Mo(321) with adsorbed Al(CH3)3 | r2SCAN+rVV10//rev-vdW-DF2 (remark: the same calculation in rev-vdW-DF2 missed its lab check on binding energies; some starts fell apart, so it may be short-lived) | harmonic free energy of adsorption at 10 Pa and 200 °C -1.47 eV | harmonic free energy of adsorption at 10 Pa and 300 °C -1.19 eV | harmonic free energy of adsorption at 10 Pa and 400 °C -0.91 eV
surface-bound CH4 on silicon-terminated C54-TiSi2(111) | rev-vdW-DF2 (remark: this method missed its lab check on binding energies) | harmonic free energy of adsorption at 10 Pa and 200 °C 0.66 eV | harmonic free energy of adsorption at 10 Pa and 300 °C 0.81 eV | harmonic free energy of adsorption at 10 Pa and 400 °C 0.96 eV
W(110) with adsorbed SiCl2(CH3)2 | rev-vdW-DF2 (remark: this method missed its lab check on binding energies) | harmonic free energy of adsorption at 10 Pa and 200 °C 0.54 eV | harmonic free energy of adsorption at 10 Pa and 300 °C 0.78 eV | harmonic free energy of adsorption at 10 Pa and 400 °C 1.02 eV
AlF3 adsorbate on the Al/Ni-terminated NiAl(110) facet | optB88-vdW//rev-vdW-DF2 (remark: the same calculation in rev-vdW-DF2 missed its lab check on binding energies) | harmonic free energy of adsorption at 10 Pa and 200 °C -0.68 eV | harmonic free energy of adsorption at 10 Pa and 300 °C -0.42 eV | harmonic free energy of adsorption at 10 Pa and 400 °C -0.17 eV
cyclo[CH(CH3)CH2CH2CH2CH2]* on Ir(211) | r2SCAN+rVV10//rev-vdW-DF2 (remark: the same calculation in rev-vdW-DF2 missed its lab check on binding energies) | harmonic free energy of adsorption at 10 Pa and 200 °C 0.09 eV | harmonic free energy of adsorption at 10 Pa and 300 °C 0.35 eV | harmonic free energy of adsorption at 10 Pa and 400 °C 0.60 eV
HiPr-amd adsorbed on Co/Si-terminated CoSi(100), HiPr-amd: N,N'-diisopropylacetamidine | optB88-vdW//rev-vdW-DF2 (remark: the same calculation in rev-vdW-DF2 missed its lab check on binding energies) | harmonic free energy of adsorption at 10 Pa and 200 °C -0.39 eV | harmonic free energy of adsorption at 10 Pa and 300 °C -0.06 eV | harmonic free energy of adsorption at 10 Pa and 400 °C 0.27 eV
AlH2Cp adsorbed on Al/Co-terminated CoAl(110) | optB88-vdW//rev-vdW-DF2 (remark: the same calculation in rev-vdW-DF2 missed its lab check on binding energies) | harmonic free energy of adsorption at 10 Pa and 200 °C -2.11 eV | harmonic free energy of adsorption at 10 Pa and 300 °C -1.80 eV | harmonic free energy of adsorption at 10 Pa and 400 °C -1.50 eV
AlF3 adsorbed on Al/Rh-terminated RhAl(110) | rev-vdW-DF2 (remark: this method missed its lab check on binding energies) | harmonic free energy of adsorption at 10 Pa and 200 °C -0.74 eV | harmonic free energy of adsorption at 10 Pa and 300 °C -0.49 eV | harmonic free energy of adsorption at 10 Pa and 400 °C -0.23 eV
chd adsorbed on Ru(10-11), chd: 1,3-cyclohexadiene | rev-vdW-DF2 (remark: this method missed its lab check on binding energies; some starts fell apart, so it may be short-lived) | harmonic free energy of adsorption at 10 Pa and 200 °C -1.39 eV | harmonic free energy of adsorption at 10 Pa and 300 °C -1.10 eV | harmonic free energy of adsorption at 10 Pa and 400 °C -0.81 eV
AlCpCl2 adsorbed on Al-terminated Al3Ta(110) | optB88-vdW//rev-vdW-DF2 (remark: the same calculation in rev-vdW-DF2 missed its lab check on binding energies) | harmonic free energy of adsorption at 10 Pa and 200 °C -1.07 eV | harmonic free energy of adsorption at 10 Pa and 300 °C -0.79 eV | harmonic free energy of adsorption at 10 Pa and 400 °C -0.52 eV
AlH(CH3)Br/γ-TiAl(110) (Al-terminated) | optB88-vdW//rev-vdW-DF2 (remark: the same calculation in rev-vdW-DF2 missed its lab check on binding energies; some starts fell apart, so it may be short-lived) | harmonic free energy of adsorption at 10 Pa and 200 °C -0.45 eV | harmonic free energy of adsorption at 10 Pa and 300 °C -0.18 eV | harmonic free energy of adsorption at 10 Pa and 400 °C 0.09 eV
SiH2Cl2 adsorbate on the Co/Si-terminated CoSi2(110) facet | optB88-vdW//rev-vdW-DF2 (remark: the same calculation in rev-vdW-DF2 missed its lab check on binding energies; some starts fell apart, so it may be short-lived) | harmonic free energy of adsorption at 10 Pa and 200 °C 0.69 eV | harmonic free energy of adsorption at 10 Pa and 300 °C 0.92 eV | harmonic free energy of adsorption at 10 Pa and 400 °C 1.15 eV
Rh(211) with adsorbed Rh(CH2CHCH2)(CO)2 | RPBE//rev-vdW-DF2 (remark: the same calculation in rev-vdW-DF2 missed its lab check on binding energies) | harmonic free energy of adsorption at 10 Pa and 200 °C -0.91 eV | harmonic free energy of adsorption at 10 Pa and 300 °C -0.62 eV | harmonic free energy of adsorption at 10 Pa and 400 °C -0.33 eV
CH2CHCCH adsorbed on Ni/Si-terminated NiSi(010) (axes b < a < c) | r2SCAN+rVV10//rev-vdW-DF2 (remark: the same calculation in rev-vdW-DF2 missed its lab check on binding energies) | harmonic free energy of adsorption at 10 Pa and 200 °C -2.40 eV | harmonic free energy of adsorption at 10 Pa and 300 °C -2.09 eV | harmonic free energy of adsorption at 10 Pa and 400 °C -1.78 eV
MoO2Cl adsorbed on Si-terminated hexagonal MoSi2(10-11) | rev-vdW-DF2 (remark: this method missed its lab check on binding energies) | harmonic free energy of adsorption at 10 Pa and 200 °C -3.26 eV | harmonic free energy of adsorption at 10 Pa and 300 °C -2.95 eV | harmonic free energy of adsorption at 10 Pa and 400 °C -2.65 eV
Al(Me-amd)Cl2 adsorption on the Al/Ir-terminated (110) surface of IrAl, Me-amd: N,N'-dimethylacetamidinate | rev-vdW-DF2 (remark: this method missed its lab check on binding energies) | harmonic free energy of adsorption at 10 Pa and 200 °C -0.42 eV | harmonic free energy of adsorption at 10 Pa and 300 °C -0.07 eV | harmonic free energy of adsorption at 10 Pa and 400 °C 0.27 eV
AlH(CH3)F adspecies on the Al termination of RuAl(100) | RPBE//rev-vdW-DF2 (remark: the same calculation in rev-vdW-DF2 missed its lab check on binding energies) | harmonic free energy of adsorption at 10 Pa and 200 °C -0.35 eV | harmonic free energy of adsorption at 10 Pa and 300 °C -0.07 eV | harmonic free energy of adsorption at 10 Pa and 400 °C 0.21 eV
Al(N(CH3)2)Cl2 adsorbed on Al/Sc-terminated Al3Sc(111) | RPBE//rev-vdW-DF2 (remark: the same calculation in rev-vdW-DF2 missed its lab check on binding energies) | harmonic free energy of adsorption at 10 Pa and 200 °C 0.60 eV | harmonic free energy of adsorption at 10 Pa and 300 °C 0.88 eV | harmonic free energy of adsorption at 10 Pa and 400 °C 1.17 eV
Al(hfac)(CH3)2 adsorbed on Al-terminated θ-CuAl2(001), hfac: hexafluoroacetylacetonate | optB88-vdW//rev-vdW-DF2 (remark: the same calculation in rev-vdW-DF2 missed its lab check on binding energies) | harmonic free energy of adsorption at 10 Pa and 200 °C -1.17 eV | harmonic free energy of adsorption at 10 Pa and 300 °C -0.84 eV | harmonic free energy of adsorption at 10 Pa and 400 °C -0.52 eV
Rh(acac)(CO)2 adsorbed on Si-terminated MnP-type RhSi(011) (axes b < a < c), acac: acetylacetonate | r2SCAN+rVV10//rev-vdW-DF2 (remark: the same calculation in rev-vdW-DF2 missed its lab check on binding energies) | harmonic free energy of adsorption at 10 Pa and 200 °C -1.87 eV | harmonic free energy of adsorption at 10 Pa and 300 °C -1.58 eV | harmonic free energy of adsorption at 10 Pa and 400 °C -1.29 eV
Ru(acac)3 adsorbed on Ru/Si-terminated CsCl-type RuSi(110), acac: acetylacetonate | optB88-vdW//rev-vdW-DF2 (remark: the same calculation in rev-vdW-DF2 missed its lab check on binding energies) | harmonic free energy of adsorption at 10 Pa and 200 °C 0.53 eV | harmonic free energy of adsorption at 10 Pa and 300 °C 0.93 eV | harmonic free energy of adsorption at 10 Pa and 400 °C 1.31 eV
Hdmap adsorbed on Ni(111), Hdmap: 1-dimethylamino-2-propanol | optB88-vdW//rev-vdW-DF2 (remark: the same calculation in rev-vdW-DF2 missed its lab check on binding energies) | harmonic free energy of adsorption at 10 Pa and 200 °C 0.11 eV | harmonic free energy of adsorption at 10 Pa and 300 °C 0.39 eV | harmonic free energy of adsorption at 10 Pa and 400 °C 0.66 eV